Al diffusion along the (11$\bar{2}$3)[1$\bar{1}$00] symmetric tilt grain boundary in hcp Ru; DFT (r2SCAN) (remark: this method missed its lab check); segregation energy from its most stable site in bulk Ru (negative if bound) -0.78 eV